First-principles data

Formula & Symmetry & Case & Method & Remark & Work function [eV] \\
\hline
intermetallic BaPt2In & P6_3/mmc & (10-10) facet, 8.0 Å thin film & HSE06 & - & 3.50 \\
intermetallic PtPd4 & I4/m & (1 1 0) facet, 13.0 Å thin film & HSE06 & - & 4.87 \\
YAsTe & Pnma & (0 0 1) facet, 4.0 Å thin film & r2SCAN & - & 5.21 \\
In2CoNiSb2 & - & (11-20) film, about 9 Å thick ({110} on the underlying cubic axes), with Cu for the outermost Co & r2SCAN & doubtful & 4.39 \\